Simulation summary

A surface Al atom (bonded to 3 N, and to C of the adsorbate; 1.7 Å below the adsorbate-free surface's top heavy atom; Al-N 1.88 Å, Al-adsorbate C 2.13 Å) beside intact adsorbed GaMe3 on AlN (0001) face with adsorbed fluorine (F/top-layer Al atomic ratio = 0.75) (surface coverage 1.00 nm⁻²) was studied in r²SCAN on r²SCAN+rVV10 geometries (remark: the slab has an unscreened polarization field; at best metastable, as a reacted form is lower; a bond of the surface opens), where its ground-state q_Bader(Al) equals 2.40 e and its QTAIM charge of Al in the presence of the core hole, including the hole's charge equals 2.63 e.
Within r²SCAN on r²SCAN+rVV10 geometries, an Al atom (in CH3Al; bonded to C, and to 3 O of the surface) of the adsorbed product of the step O-H* + O-AlMe2* → (O)2AlMe* + CH4 (earlier: AlMe3 monomer binds at O-H and loses Me as CH4) on hydroxylated h-La₂O₃(0001) with 10.0 OH nm⁻² (surface coverage 0.83 nm⁻²) (remark: one of several forms of this termination; the surface is metastable, as it has a lower form; the product may have lower forms) is found to have a ground-state q_Bader(Al) of 2.41 e.